First-principles data

CCSD(T) at the basis limit gives SiO leaving H3Si-OSiF a barrier of 1.844 eV and a ΔEr of 1.752 eV.
ωB97M-V (Psi4, basis: jun-cc-pV(Q+d)Z) gives the CH₂O-loss channel of H₃Si–OCH₂F a barrier of 1.334 eV.
CCSD(T) (PySCF, basis: def2-TZVPD) gives the CF₂-loss channel of F₃Si–CF₃ a barrier of 1.211 eV.
MP2 (Psi4) predicts that the C₂F₄-loss channel of F₃Si–CF₂CF₃ has a barrier of 2.035 eV.